Calculated properties

Q: What does r2SCAN give for the hydrogen–carbon complex (H_i–C_O) in baddeleyite-type HfO2 (charge +1, on the O site with 3 Hf at 2.04 to 2.14 Å, atom: O with 1 C at 1.53 Å and 3 Hf at 2.15 to 2.21 Å, 1.5 Å from the defect)?
A: The Bader charge of O (ground state) is -1.18 e and the change in the Bader charge of O (from the perfect crystal) is 0.11 e.

Q: What does r²SCAN on r²SCAN+rVV10 geometries give for a surface O atom (bonded to Si, and to Hf of the adsorbate; 0.4 Å below the adsorbate-free surface's top heavy atom) beside the adsorbed product of the step O-H* + HfCp(NMe2)3 → O-Hf(NMe2)3* + CpH on (101) surface of α-cristobalite SiO2 with a single-silanol density of 4.9 nm⁻² (surface concentration Γ = 0.61 nm⁻²) (remark: the product may have lower forms)?
A: The Bader charge of O (ground state) is -1.49 e and the Bader charge of O (with the core hole, counting its charge) is -0.84 e.

Q: What does r²SCAN on r²SCAN+rVV10 geometries give for an O atom (in OH; bonded to H, and to Al of the surface; accepting an H bond from O) of reacted H2O (split into OH (on Al) and H (on O)) on pristine am-Al2O3 surface (surface concentration Γ = 0.90 nm⁻²) (remark: one small patch, and a learned potential made the glass; other products may be lower)?
A: The Bader charge of O (ground state) is -1.41 e, the Bader charge of O (with the core hole, counting its charge) is -0.96 e and the adsorbate's gain of Bader electrons with the core hole (which overstates the charge transfer) is 0.17.